1. MoAlZrN3(110) surface [I4mm, no. 107], film thickness 8.6 Å: PET-OMAD-S (machine-learned potential) surface energy 1.17 J m-2
2. Ir3PtAl4 [P4/mmm], (110) surface, 10.3 Å film: r2SCAN surface energy 2.15 J m-2